Calculations on Sr2AsCl [R-3m] with WC yield a hole eff. mass (directional harmonic avg.) of 0.568 m0.